Calculated properties

With LDA + Landauer transport, we obtain for Co solute at the fcc Ir Σ3 (112)[1-10] STGB (Ir-site substitution, solute areal density 5.52 nm⁻²) (remark: the same calculation in r2SCAN missed its lab check on pure metals' clean boundaries; the functionals differ widely on the added resistance; what a magnetic solute adds depends strongly on the functional; may not be converged) a specific resistance for spin-up electrons of 1.33 fΩ m² and a specific resistance, ↓ spin channel only of 1.21 fΩ m².